DFT results

Tm4B3C4 in P-1, #2 by r2SCAN → real permittivity ε′ at 633 nm 5.5, imaginary part of the dielectric function at 633 nm 8.1
Sr2Zn2Al in Immm, #71 by r2SCAN → (ρλ)_max (worst transport axis) 33.0 ×10⁻¹⁶ Ω m²